{"formula": "TlCoMnCl6", "sg": "P1", "xc": "r²SCAN+U+rVV10", "EFG Vzz (Mn) [×10²¹ V/m²]": -3.10, "manganese electric field gradient (EFG) asymmetry parameter": 0.28, "absolute value of eQV_zz/h at the manganese nucleus [MHz]": 24.7, "highest-frequency Mn NQR line [MHz]": 7.30}